DFT results

Within r²SCAN, CaPtO3 (space group Cmcm) is found to have a density ρ of 8.23 g/cc, an E_hull (compound itself excluded from the hull) of -16 meV/atom and a cohesion energy of 5.05 eV/atom. Within r²SCAN, lithium orthoniobate (Li₃NbO₄) (space group Pmn2₁) is found to have a density ρ of 3.31 g/cc, an E_hull (compound itself excluded from the hull) of 21 meV/atom and a cohesion energy of 5.42 eV/atom.